Calculated properties

| Crystal | System | Theory | Remark | Activation energy in the easiest direction minus the bulk's [eV] | Activation energy in the easiest direction minus the bulk's, plus the segregation energy [eV] |
|---|---|---|---|---|---|
| Ag diffusion along the coincidence interface of Cu(111) with β-Si3N4(0001) | matched at 9:1 surface cells, rotated by 0°, Si3N4 strained by -0.3% and -0.3% | PBEsol | the same calculation in r2SCAN missed its lab check; an idealized interface; may depend on the cell's width | -0.23 | -0.50 |
| Ti grain-boundary diffusion in fcc Al along the Σ5 (310)[001] symmetric tilt boundary | - | PBEsol | the same calculation in r2SCAN missed its lab check; may depend on the cell's width | -0.91 | -0.97 |
| chlorine grain boundary diffusion in fcc rhodium at the Σ9 (114)[1-10] symmetric tilt GB | - | RPBE | the same calculation in r2SCAN missed its lab check; may depend on the cell's width | -0.90 | -1.76 |